Simulation summary

## MgB₂GeO₆ (space group No. 148), biaxially strained by +4.5% in the (112̄0) plane
r2SCAN+rVV10 results
energy relative to the unstrained cell: 35.00 meV/atom
mean in-plane stress, positive in tension: 13.10 GPa

## bixbyite aluminium oxide (space group No. 206)
r²SCAN results
static permittivity: 10
measured: Al2O3 (phase not stated): static permittivity = 10 (alumina)

## Ga₂AlLa₃Ba₃Si₃ (space group No. 5)
r²SCAN results
volume: 31 Å³/atom

## AgBC₄P₃N (space group No. 160)
r²SCAN results
remark: doubtful: the cell and its end members may not have kept one structure
energy of mixing from AgBC4N4 and AgBC4P4 in the P-43m structure: -23.07 meV/atom